Simulation summary

hexagonal lanthanum oxide, Hf_La–Vac_O center, charge -3, spin 1, on the O site with 4 La at a mean 2.39 Å, about Cs symmetry, nucleus: La with 7 O at 2.36 to 2.79 Å, 3.69 Å from the atom with the most spin by HSE06 (remark: hardly checked against measurements for such a metal; the ground state is unsure; the orbital term is left out, and may be large; the isotropic part lacks core polarization) => smallest-magnitude principal value of the ¹³⁹La hyperfine tensor 71.7 MHz, lanthanum-139 principal hyperfine constant A2 (second largest in magnitude) 71.8 MHz, principal ¹³⁹La hyperfine coupling of largest magnitude 100 MHz
zircon (ZrSiO₄), La_Zr–La_Zr center, charge -1, spin 1/2, about Cs symmetry, nucleus: La with 8 O at 2.29 to 2.53 Å, part of the defect, 2.41 Å from the atom with the most spin by HSE06 (remark: the isotropic part lacks core polarization) => smallest-magnitude principal value of the ¹³⁹La hyperfine tensor 60.4 MHz, lanthanum-139 principal hyperfine constant A2 (second largest in magnitude) -93.1 MHz, principal ¹³⁹La hyperfine coupling of largest magnitude -100 MHz